Computed values

H-type La$_2$O$_7$Si$_2$ (P-1); r2SCAN; conduction-band density-of-states effective mass 8.1 mₑ; conduction band effective density of states N$_c$ at room temperature 5.8e+20 cm^-3; energy separation between the two lowest conduction bands 0.02 eV; hole eff. mass 18 mₑ; hole DOS effective mass 12 mₑ; effective valence band density of states (300 K) 1e+21 cm^-3
LaTiF6 (Immm); r²SCAN+U; conduction-band density-of-states effective mass 5.2 mₑ; conduction band effective density of states N$_c$ at room temperature 3e+20 cm^-3; energy difference from the first conduction band to the next with the same spin 0.00 eV; ΔE from CBM to opposite-spin CBM 0.61 eV; hole eff. mass 18 mₑ; hole DOS effective mass 9.1 mₑ